First-principles data

At the derived from G0W0 from HSE06 level, AlTa3O9 (space group P-6c2) shows a one-shot GW bandgap correction ΔE<sub>g</sub> on top of HSE06 of 1.39 eV. At the derived from G0W0 from HSE06 level, 19H-silicon carbide shows a one-shot GW bandgap correction ΔE<sub>g</sub> on top of HSE06 of 0.56 eV.